Computed values

We ran rev-vdW-DF2 on WO2Cl2 on Si-terminated tetragonal WSi2(112) with 18.5 preadsorbed W atoms per nm² (simulation cell of 1.24 nm² in the surface plane) (remark: the surface itself rearranges; an adsorbed state may be short-lived; it may split as it lands; the layer is metastable) and found that its shortest bond between an W atom of the adsorbate and an W atom of the surface is 2.50 angstrom, its nearest-neighbour Cl_ads–W_surf distance is 2.38 angstrom, its nearest-neighbour O_ads–W_surf distance is 1.93 angstrom, its longest W-Cl bond length in the adsorbate is 2.66 angstrom and its longest W-O bond length in the adsorbate is 1.89 angstrom.